orthorhombic Ti2SiGe (#47)
functional: DFT-PBE
electronic DOS in a window of about ±0.2 eV centered on the Fermi energy: 0.616 states/eV per atom

PdNiGe2 (Pmc21)
functional: PET-OMat-S (machine-learned potential)
formation energy from the elements: -0.36 eV/atom

trigonal SnWS2Se2 (#156)
functional: rVV10
electronic DOS in a window of about ±0.2 eV centered on the Fermi energy: 0.278 states/eV per atom
Hill-averaged shear modulus GH: 23.29 GPa
Young's modulus (Voigt–Reuss–Hill average): 58.91 GPa
single-crystal elastic constant C11: 124.8 GPa
single-crystal elastic constant C12: 32.74 GPa
single-crystal elastic constant C13: 17.46 GPa

orthorhombic NbMoGe2Si2 (#22), -0.75% uniaxial strain along [100]
functional: DFT-r2SCAN
electronic DOS in a window of about ±0.2 eV centered on the Fermi energy: 0.418 states/eV per atom
strain energy Es: 0.872 meV/atom
uniaxial stress (tension positive): -2.456 GPa

orthorhombic MoCr3O8 (#65), at 3 GPa
functional: DFT-r2SCAN
total magnetic moment per atom: 0.67 μB/atom

V3S4Se2 (P-3m1)
functional: DFT-r2SCAN
total magnetic moment per atom: 0.34 μB/atom

SrHfO3 (Imma), -0.5% uniaxial strain along [100]
functional: PET-MAD-S 1.6 (machine-learned potential)
strain energy Es: 0.267 meV/atom
uniaxial stress (tension positive): -1.240 GPa

SrBiSbO6 (P312), at 20 GPa
functional: DFT-PBE
hole effective mass (harmonic mean over directions): 2.688 m_e

trigonal CaSnMoO6 (#149)
functional: DFT-PBEsol
formation energy from the elements: -2.19 eV/atom

monoclinic Sc2Ga3Al3N8 (#6)
functional: PET-OMAD-S (machine-learned potential)
lowest zone-centre optic mode frequency (negative when imaginary): 96.33 cm-1

rhombohedral FeF3 (R-3c)
functional: DFT (LDA)
remark: doubtful
hole effective mass (harmonic mean over directions): 1.495 m_e

monoclinic PdCu4Al4Sn (#8)
functional: PET-OMat-S (machine-learned potential)
formation energy from the elements: -0.27 eV/atom

rhombohedral Si5C3Ge2 (#160), at 1.5 GPa
functional: DFT-PBEsol
ΔV/V: -1.604 %

cubic PdNi3 (#225)
functional: DFT-PBE
remark: doubtful: the cell is unstable against strain in DFT
single-crystal elastic constant C11: 135.5 GPa
single-crystal elastic constant C12: 198.8 GPa
single-crystal elastic constant C44: 113.3 GPa

monoclinic NaLiY2Se4 (#8), on the lattice of NaLiY2S4
functional: DFT-PBEsol
hole effective mass (harmonic mean over directions): 0.359 m_e

rhombohedral Al2AsSb (#160)
functional: PET-OMat-S (machine-learned potential)
cell volume per atom: 26.8 Å³/atom